{"formula": "reaction Ru(EtCp)(dmpd)* → Ru(CH3C(CH)CHC(CH2)CH3)(EtCp)* + H* on Ru(0001) precovered with 0.6 (EtCp) per nm²", "case": "1.59 nm² cell, dmpd: 2,4-dimethylpentadienyl", "xc": "optB88-vdW//rev-vdW-DF2", "remark": "the same calculation in rev-vdW-DF2 missed its lab check on clean surfaces' barriers", "activation energy from the adsorbed reactant [eV]": 0.54, "change in transition-state energy from the clean surface, with both energies relative to the gas [eV]": 0.14}